Calculated properties

* amorphous InGaZnO4 (cooled at 270 K/ps), O atom (neighbours Ga at 1.77 Å (which has 4 O), Ga at 1.86 Å (4 O), In at 2.10 Å (5 O); 3.3 Å from the defect) at an O vacancy (charge +2; the missing O was bonded to 1 In and 2 Ga; nearest metals Ga at 2.1 Å, In at 2.2 Å, Ga at 2.4 Å, Zn at 3.0 Å and Ga at 3.0 Å): r²SCAN ΔSCF (remark: not checked against measurements; a learned potential made the glass; includes a lasting rearrangement of the glass; without the cell's charged background, about 0.2 eV higher per unit of positive charge) ΔBE(O 1s) relative to the O mean in the defect-free film 1.16 eV
* alpha-Al2O3 (space group R-3c), N on O's site, charge -1, atom: O with 4 Al at 1.81 to 2.01 Å, 2.6 Å from the defect: PBEsol ΔSCF on r²SCAN geometries (remark: such values missed their lab check) O 1s core-level binding energy shift from the defect-free crystal -0.73 eV
* SiO2 layer on the (110) surface of silicon, O atom (bonded to 2 Si at 1.63 to 1.64 Å with an angle of 141°; 1.6 Å from the defect's centre; 0.5 Å into the Si from the interface) at a Si vacancy (charge +1; spin moment 1 μB; 1.0 Å into the Si from the interface) in a stack: HSE06 ΔSCF (remark: atoms' shifts narrowly missed their lab check; one small model of the interface; the mean of any spin-split line; atoms move off their sites; includes this model's interface dipole) O 1s core-electron binding energy shift (ΔCEBE), zeroed at the interior average of the amorphous SiO2 film without the defect -0.15 eV
* cubic In2O3, Ge–Si complex (GeIn–SiIn), charge +2, on the In site with 6 O at 2.13 to 2.23 Å, atom: O with 1 Si at 1.69 Å and 2 In at 2.32 to 2.47 Å, 1.7 Å from the defect: r²SCAN ΔSCF (remark: such values missed their lab check) O 1s core-level binding energy shift from the defect-free crystal 1.14 eV, O 1s initial-state CLS vs. defect-free bulk 0.80 eV, screening contribution to the O 1s binding-energy shift with respect to the pristine crystal 0.34 eV
* amorphous oxide with a metal composition of In:Ga:Zn = 1:3:6, O atom (neighbours Ga at 1.79 Å (which has 4 O), Zn at 1.96 Å (3 O), In at 2.14 Å (5 O); 2.43 Å from the defect) at interstitial H (charge -1; as H on metal; nearest metals Zn at 1.7 Å, In at 1.8 Å, In at 2.7 Å, Zn at 3.3 Å and In at 3.4 Å): r²SCAN ΔSCF (remark: not checked against measurements; a learned potential made the glass; usually not the lowest form at this charge; without the cell's charged background, about 0.2 eV higher per unit of positive charge) ΔBE(O 1s) relative to the O mean in the defect-free film -0.30 eV
* amorphous In-Ga-Zn oxide (In:Ga:Zn = 1:2:1), O atom (neighbours Ga at 1.92 Å (which has 4 O), Zn at 1.99 Å (4 O), Ga at 2.06 Å (3 O), In at 2.39 Å (6 O); 3.6 Å from the defect) at an O vacancy (charge 0; the missing O was bonded to 3 Ga; nearest metals Ga at 1.6 Å, Ga at 1.8 Å, Ga at 2.4 Å, Zn at 2.7 Å and Ga at 3.5 Å): LAK ΔSCF on r²SCAN geometries (remark: not checked against measurements; a learned potential made the glass) ΔBE(O 1s) relative to the O mean in the defect-free film 0.60 eV
* m-HfO2, Au substituting for Hf (AuHf), charge -3, atom: O with 2 Hf at 1.99 to 2.17 Å, 1 Au at 2.01 Å and 2 O at 2.42 to 2.58 Å, 2.0 Å from the defect: PBEsol ΔSCF on r²SCAN geometries (remark: such values missed their lab check) O 1s XPS chemical shift vs. the equivalent site in the defect-free crystal -0.58 eV, O 1s core-level shift with respect to the site-averaged pristine bulk value -0.82 eV
* amorphous oxide with a metal composition of In:Ga:Zn = 5:1:6, O atom (of a hydroxyl; neighbours Zn at 2.04 Å (which has 5 O), Zn at 2.09 Å (4 O), In at 2.22 Å (6 O); H at 1.011 Å; 1.01 Å from the defect) at an O vacancy holding two H (charge +2; as one H on metal and a hydroxyl; the missing O was bonded to 2 In and 1 Ga; nearest metals Ga at 1.7 Å, In at 2.1 Å, Zn at 3.2 Å, In at 3.3 Å and Zn at 3.4 Å): HSE06 ΔSCF on r²SCAN geometries (remark: a learned potential made the glass; without the cell's charged background, about 0.2 eV higher per unit of positive charge) ΔBE(O 1s) relative to the O mean in the defect-free film 1.48 eV
* m-phase ZrO2(010) film between TiN(001) contacts with 5.5 added oxygen atoms per square nanometer, O atom (bonded to 1 Ti at 1.85 Å and 2 Zr at 2.11 to 2.29 Å; 1.1 Å from the defect's centre; 2.0 Å into the monoclinic ZrO2(010) from the electrode's outer plane) at an O vacancy (2.0 Å into the monoclinic ZrO2(010) from the electrode's outer plane) in a stack: r²SCAN ΔSCF (remark: atoms' shifts narrowly missed their lab check; one small model of the interface; includes a wider rearrangement of the stack; atoms move off their sites; the defect has rebonded away from its first site) O 1s chemical shift relative to the same atom in the absence of the defect 0.23 eV
* amorphous ternary oxide containing indium and zinc in a mole ratio of 1 to 1, O atom (neighbours Zn at 2.06 Å (which has 4 O), In at 2.11 Å (5 O), In at 2.13 Å (5 O), In at 2.15 Å (6 O); 2.65 Å from the defect) at an O vacancy holding one H (charge +1; as H on metal; the missing O was bonded to 3 In and 1 Zn; nearest metals Zn at 2.0 Å, In at 2.2 Å, In at 2.2 Å, In at 2.7 Å and Zn at 3.3 Å): LAK ΔSCF on r²SCAN geometries (remark: not checked against measurements; a learned potential made the glass; without the cell's charged background, about 0.2 eV higher per unit of positive charge) ΔBE(O 1s) relative to the O mean in the defect-free film 0.31 eV
* alpha-quartz SiO2, F–vacancy complex (FO–VSi), charge -3, atom: O with 1 Si at 1.54 Å, 1.8 Å from the defect: r²SCAN ΔSCF (remark: such values missed their lab check; an unsure alignment) O 1s core-level binding energy shift from the defect-free crystal -6.26 eV, O 1s initial-state CLS vs. defect-free bulk -5.68 eV
* amorphous ternary oxide containing indium and gallium in a mole ratio of 1 to 1, O atom (neighbours Ga at 1.79 Å (which has 4 O), Ga at 1.89 Å (3 O), Ga at 2.00 Å (5 O); 2.77 Å from the defect) at an O vacancy holding one H (charge +1; as H on metal; the missing O was bonded to 2 In and 2 Ga; nearest metals In at 2.2 Å, Ga at 2.4 Å, Ga at 2.4 Å, In at 2.8 Å and Ga at 3.4 Å): r²SCAN ΔSCF (remark: not checked against measurements; a learned potential made the glass; without the cell's charged background, about 0.2 eV higher per unit of positive charge) ΔBE(O 1s) relative to the O mean in the defect-free film 0.49 eV
* GaN (10-10) face with all top gallium sites singly occupied by NH2 and all top nitrogen sites singly occupied by hydrogen, O atom (in ClMoO2; bonded to Mo; accepting an H bond from N) of the adsorbed product of the step N-H* + MoO2Cl2 → N-MoO2Cl* + HCl, adsorbate coverage of 1.01 per nm²: r²SCAN ΔSCF on r²SCAN+rVV10 geometries (remark: not checked against measurements; the product may have lower forms) O 1s core-electron binding energy shift (ΔCEBE) relative to O bound to Mo in an isolated MoO2Cl2 molecule -4.12 eV, O 1s binding-energy shift excluding final-state relaxation, relative to O bound to Mo in gaseous MoO2Cl2 -2.52 eV, final-state effect on the O 1s core-electron binding energy shift from O bonded to Mo in gaseous MoO2Cl2 -1.60 eV
* amorphous oxide with a metal composition of In:Ga:Zn = 3:1:2, O atom (neighbours Zn at 1.91 Å (which has 4 O), In at 2.03 Å (4 O), In at 2.12 Å (5 O)), undefected host, quenched structure no. 3: HSE06 ΔSCF on r²SCAN geometries (remark: not checked against measurements; a learned potential made the glass) ΔBE(O 1s) relative to the O mean in the defect-free film -0.03 eV
* amorphous oxide with a metal composition of In:Ga:Zn = 10:1:1, O atom (of a hydroxyl; neighbours Zn at 2.12 Å (which has 4 O), In at 2.19 Å (5 O), In at 2.20 Å (6 O); H at 0.982 Å; 0.98 Å from the defect) at interstitial H (charge +1; as a hydroxyl; nearest metals In at 2.5 Å, In at 2.6 Å, Zn at 2.8 Å, In at 3.1 Å and Ga at 3.3 Å): HSE06 ΔSCF on r²SCAN geometries (remark: a learned potential made the glass; without the cell's charged background, about 0.2 eV higher per unit of positive charge) ΔBE(O 1s) relative to the O mean in the defect-free film 2.24 eV
* monoclinic Ga2O3, Hf substituting for Ga (HfGa), charge +1, on the Ga site with 6 O at 1.94 to 2.07 Å, atom: O with 2 Ga at 1.86 to 1.99 Å and 1 Hf at 2.01 Å, 2.0 Å from the defect: PBEsol ΔSCF on r²SCAN geometries (remark: such values missed their lab check) O 1s XPS chemical shift vs. the equivalent site in the defect-free crystal 0.62 eV, O 1s core-level shift with respect to the site-averaged pristine bulk value 0.40 eV